Calculated properties

LDA gives monoclinic TaPdTe3S (space group Cm, monoclinic) (on the lattice of PtPdTe3S) a near-Fermi-level density of states (DOS, window half-width ≈ 0.2 eV) of 0.680 states/eV per atom.